First-principles data

Compound  Symmetry  Case  Functional  Remark  Result
ruthenium monosilicide  Pm-3m  solute Be atoms, chemical potentials bounded by the elemental phases or spontaneous vacancy formation, competing compounds not considered  RPBE on r2SCAN geometries  the same calculation in r2SCAN missed its lab check; may not be converged with the cell's size; this route is in doubt  equilibrium activation energy for diffusion by the Si vacancy mechanism, relative to its most stable site (Ru-rich limit) 2.09 eV; Si-rich equilibrium activation enthalpy of diffusion via V_Si, with its most stable site as the zero of energy 2.56 eV
zirconium disilicide  Cmcm  solute Sn atoms, chemical potentials bounded by the elemental phases or spontaneous vacancy formation, competing compounds not considered  PBEsol on r2SCAN geometries  the same calculation in r2SCAN missed its lab check  equilibrium activation energy for diffusion by the Si vacancy mechanism, relative to its most stable site (Zr-rich limit) 0.94 eV; Si-rich equilibrium activation enthalpy of diffusion via V_Si, with its most stable site as the zero of energy 2.08 eV
molybdenum disilicide  I4/mmm  solute K atoms, chemical potentials bounded by the elemental phases or spontaneous vacancy formation, competing compounds not considered  optB86b-vdW on r2SCAN geometries  the same calculation in r2SCAN missed its lab check; may not be converged with the cell's size; this route is in doubt  equilibrium activation energy for diffusion by the Si vacancy mechanism, relative to its most stable site (Mo-rich limit) 1.86 eV; Si-rich equilibrium activation enthalpy of diffusion via V_Si, with its most stable site as the zero of energy 2.55 eV